{"compound": "post-perovskite magnesium metagermanate", "system": "hole trapped by its own lattice distortion", "method": "r2SCAN", "trapping energy [eV]": 0.98, "energy level above the valence band maximum [eV]": 2.47, "lattice deformation energy [eV]": 1.49}
{"compound": "Cd2SeTe", "space_group": "P-4m2", "system": "hole trapped by its own lattice distortion", "method": "r2SCAN+rVV10", "remark": "no self-trapped carrier was found", "trapping energy [eV]": 0.00}